Computed values

- porous organosilica glass (SiCOH) with Me/Si = 2/3 (simulation cell: Si27C18O45H54), reaction Si-CH3 + H2S → Si-SH + CH4 of one molecule with one Si-CH3 bond, at one 1.84 Å bond picked as typical, with the attacked Si bonded to O at 1.62, O at 1.62, O at 1.64 and C at 1.84 Å, and the leaving C to H at 1.09, H at 1.09, H at 1.09 and Si at 1.84 Å at angles of 111°, 111° and 111° to the bond: rev-vdW-DF2 on r2SCAN+rVV10 geometries (remark: not checked against measurements; the glass is a bond-switching model) insertion energy of the intact molecule from the gas phase to a site beside the bond in the empty glass -0.30 eV
- CaMgSi2O6 glass, reaction Ca-O + H2 → Ca-H + H-O of one molecule with one Ca-O bond, bond length 2.47 Å (representative site), attacked Ca bonded to 5 O, leaving O bonded to 1 Si, 2 Mg and 1 Ca, angles to the bond 92°, 97° and 117°: r2SCAN+rVV10 (remark: not checked against measurements; a learned potential made the glass; the search is unsure in glasses with a metal; includes a lasting rearrangement of the glass) insertion energy of the intact molecule from the gas phase to a site beside the bond in the empty glass 0.00 eV